With RPBE ΔSCF on r2SCAN+rVV10 geometries, we obtain for a surface Ta atom (bonded to 5 N, and to O of the adsorbate; 0.7 Å below the adsorbate-free surface's top heavy atom; one of 2 alike) beside intact adsorbed Mo(CO)6 on distorted, bare (100) slab of cubic TaN (adsorbate coverage of 0.65 per nm²) (remark: its lab check passed, but had no case like this; the thin slab distorts; the surface is metastable, as it has a lower form; the slab is probably too thin, so it may be 0.4 eV off; its calibration, in a metal, may not carry over) a Ta 4f7/2 binding energy (referenced to the Fermi level, calibrated to one measured line) of 23.95 eV.